Simulation summary

Q: What does r2SCAN on HSE06 geometries give for the Gaᵢ–Cd_{Ga} center in gallium mononitride (charge +1, spin 1/2, about Cs symmetry, nucleus: N with 4 Ga at 1.94 to 1.95 Å, 5.01 Å from the atom with the most spin, mean of 2 alike) (remark: this charge is never the stable one)?
A: The ¹⁴N nuclear quadrupole coupling constant is 0.22 MHz and the net spin within the atom's Voronoi cell is 0.010 electrons.

Task: estimate the r2SCAN on HSE06 geometries result for the V_{N}–Hf_{Al} center in aluminium nitride (charge -1, spin 1/2, about C1 symmetry, nucleus: N with 4 Al at 1.87 to 1.96 Å, 3.53 Å from the atom with the most spin, mean of 2 alike).
Answer: ¹⁴N nuclear quadrupole coupling constant -0.23 MHz and net spin within the atom's Voronoi cell 0.063 electrons

Task: estimate the r2SCAN on HSE06 geometries result for the O_{N}–N_{O} center in sinoite (disilicon dinitride oxide) (charge +1, spin 1/2, about C1 symmetry, nucleus: N with 2 Si at 1.66 to 1.70 Å, part of the defect and with the most spin).
Answer: ¹⁴N nuclear quadrupole coupling constant 5.03 MHz and net spin within the atom's Voronoi cell 0.768 electrons

Q: What does r2SCAN on HSE06 geometries give for Co_{B} in boron nitride (space group F-43m, cubic) (charge -1, spin 3/2, about Td symmetry, nucleus: N with 4 B at 1.56 to 1.58 Å, 3.0 Å from the atom with the most spin, mean of 12 alike)?
A: The ¹⁴N nuclear quadrupole coupling constant is -0.19 MHz and the net spin within the atom's Voronoi cell is 0.005 electrons.